Computed values

CoK2O2 (P21/c, No. 14) / r2SCAN+U / magnetic moment 0.0 μB/atom
GaSc3Li4S8 (R-3m, No. 166) / r2SCAN shifted to the HSE06 gap / refractive index for 589 nm light polarised normal to the c axis 2.78 / index of refraction for c-polarized light (589 nm) 2.55